Simulation summary

crystal & symmetry & theory & result \\
\hline
Y₇NiPd₂H & Cmc2₁ & r2SCAN meta-GGA & net magnetic moment 0.28 μB/atom \\
Cr₈V₃O₁₈ & P1 & HSE06 hybrid DFT & volume 9.9 Å³/atom \\
AgSbSeS & Pnma & r²SCAN+D4 & volume 25.1 Å³/atom \\
AgBe₂AlTe₄ & I-42m & r²SCAN+rVV10 & density 5.26 g/cm³; energy above competing phases 42 meV/atom; cohesive energy 3.48 eV/atom \\
Gd₃BiO₆ & R-3 & r2SCAN meta-GGA & density 8.32 g/cm³; energy above competing phases 68 meV/atom; cohesive energy 6.20 eV/atom \\
Sr9Bi2Te6 & P21/c & r²SCAN+rVV10 & volume 38.6 Å³/atom \\
HoCoC & P4₂/mmc & r2SCAN meta-GGA & shear modulus 69 GPa; Young's modulus 178 GPa \\
Zr₂₁Si₆C₆N₂₂ & P-3m1 & DFT (PBEsol) & shear modulus 175 GPa; Young's modulus 427 GPa \\